Simulation summary

At the r²SCAN-D4//ωB97X-D3(BJ) level, the gas-phase dissociative ionization e⁻ + Se(iPr)Cl → Se(iPr)⁺ + Cl + 2 e⁻ (remark: not checked against measurements) shows a thermodynamic threshold energy at 0 K of 11.19 eV. According to rev-vdW-DF2, adsorbed Al(CH3) on Ru(10-11) has an adsorbate net charge from Bader charge analysis of 1.13 e, a work function shift on adsorption at 1 adsorbate per 0.93 nm² of -0.13 eV and a highest-frequency harmonic mode of the adsorbate of 3019 cm-1. At the r²SCAN level, the APB on (110) in aluminum arsenide (space group #216) (after lateral rigid-body translation from the ideal structure, 2% in-plane biaxial tensile strain) (remark: not checked against measurements) shows a fault energy per unit area of 912 mJ/m². At the HSE06 level, oxygen vacancy near the interface of silicon (001) with HfSiO4 (in a-HfSiO4 at a distance of 0.4 Å from interface 1, where the upper Si(001) surface meets HfSiO4, position coordinated to 1 Hf and 1 Si) (remark: one site in one model) shows a M_tot (spin) for charge state +1 of 1 μ_B, a closest Si···Hf approach across the vacancy at charge state +1 of 3.16 Å and a largest atomic Hirshfeld spin population, on Si, charge state +1 of 0.34 μ_B. According to r²SCAN with HSE06 band edges, Zn in an interstitial position in hafnon (hafnium silicate) (at the chemical-potential limit giving the lowest formation energy, Δμ(Zn) = 0 eV (elemental reference)) (remark: a lower state may be missing; not checked against measurements) has an E_f(q = +2, EF = E_VBM) of -3.98 eV, an E_f(q = +1, EF = E_VBM) of 1.48 eV, an E_f(q = 0, EF = E_VBM) of 6.22 eV, an E_f(q = -1, EF = E_VBM) of 12.63 eV, an E_f(q = -2, EF = E_VBM) of 18.14 eV and a midgap formation energy of 3.27 eV. At the HISS level, the F dopant at the O site of amorphous In-Ga-O with cation ratio In:Ga = 1:5 (O site originally coordinated by two Ga (1.83, 1.85 Å) and one In (2.13 Å), Fermi level at the CBM, referenced to ½F2 and ½O2) (remark: a learned potential made the glass; not checked against measurements; one site in one model; the ion has left its site, so it's more like an interstitial near a neutral vacancy) shows a formation energy in charge state -1 of 0.65 eV. According to ωB97M-V//ωB97X-D3(BJ), the electron-attachment-induced fragmentation of vapor-phase SbHCl2 into SbHCl⁻ and neutral Cl (remark: not checked against measurements) has a thermodynamic threshold energy at 0 K of 1.63 eV. At the harmonic transition-state theory on r²SCAN+rVV10//rev-vdW-DF2 level, dissociation of adsorbed CH3NHC into adsorbed CH3NC and an adsorbed H atom on Si-terminated MnP-type RhSi(011) (axes b < a < c) (remark: the same calculation in rev-vdW-DF2 missed its lab check on barriers) shows a log10(k1/s⁻¹), forward step, T = 200 °C of 3.3, a log10(k1/s⁻¹), forward step, T = 300 °C of 5.0, a log10(k1/s⁻¹), forward step, T = 400 °C of 6.2 and a log10 of the reverse rate constant in s⁻¹ at 300 °C, per site at unit coverages of 4.1.